Simulation summary

r2SCAN gives the (100) In4RbI5 surface (I4/m) (10.9 Å slab) an IP of 4.97 eV. r²SCAN+SOC gives the (110) In8Ag surface (I4/mmm) (13.9 Å slab) a specific surface energy of 0.36 J m-2. PBEsol gives PbSn3Fe2 (Fmm2) a V/N of 18.8 A^3/atom. PBEsol gives a neutral missing Mg atom (next to 8 Ca and 6 Mg) in AlMg2Ca3 (P2/m) (48-site supercell, all Δμ = 0 relative to the elemental phases) a defect formation energy of 0.84 eV. r2SCAN gives PdGeS (Pca2_1) a V/N of 17.3 A^3/atom. r2SCAN predicts that HgCd3As8 (C222) has an average distance d_avg from Hg to the 4 nearest atoms of 2.736 Å. r2SCAN predicts that TaMo3Rh2Co2 (Fmm2) has a formation energy per atom of -0.06 eV/atom. LDA gives the (11-20) IrCdRbCl6 surface (P312) (9.8 Å slab) (remark: doubtful: it includes the strain energy of another functional's geometry) a specific surface energy of 0.50 J m-2.